At the r2SCAN level, AgCuSc [P4/nmm] shows an absorption of a small sphere in water (400 to 700 nm) of 18 μm²/μm³ and an absorption of a small sphere in water (700 to 1350 nm) of 7.3 μm²/μm³.

At the r2SCAN level, AuCuO2 [I4_122] shows an absorption of a small sphere in water (400 to 700 nm) of 10 μm²/μm³ and an absorption of a small sphere in water (700 to 1350 nm) of 16 μm²/μm³.